First-principles data

We ran r²SCAN+rVV10 on the reaction GeH4(g) + H* → GeH3* + H2(g) (exchange with a surface group; the molecule's H atom bonds to the surface group's H atom, and the rest of the molecule stays on the surface) at a surface N adatom on H-covered AlN(0001)-2×2 with N adatoms (1.00 nm² cell) and found that its transition-state Bader charge of the reacting N atom is -2.23 e and its transition-state Bader charge of the reacting Ge atom is 1.39 e.